First-principles data

rhombohedral La₄Ga₂Al (space group R3̄m); DFT-HSE06 (remark: doubtful: it includes the strain energy of another functional's geometry); ΔE_f -0.44 eV per atom
rhombohedral VTi₃C₃N (space group R3m), P at the N position (P_N), 1 out of 4; DFT-HSE06; mean density of states in a window of roughly ±0.4 eV centred on E_F 0.227 states/eV per atom